gas-phase ligand-exchange reaction Ga(C₂H₅)₃ + GeH₄ → GaH(C₂H₅)₂ + GeH₃CH₂CH₃ / r2SCAN-D4//ωB97X-D3(BJ) (remark: not checked against measurements) / reaction enthalpy at 298 K 0.6 kJ/mol
bare (101) surface of anatase TiO₂, Ti atom (in C9H21O3Ti; bonded to 3 O, and to 2 O of the surface) of the adsorbed product of the step Ti(OiPr)4 → Ti(OiPr)3* + OiPr*, surface coverage 0.86 nm⁻² / PBEsol ΔSCF on r2SCAN+rVV10 geometries (remark: not checked against measurements; the product may have lower forms; less sure for a transition metal in a compound) / core-level Ti 2p3/2 binding-energy shift (relative to Ti bonded to 4 O in gaseous Ti(OiPr)4) 0.94 eV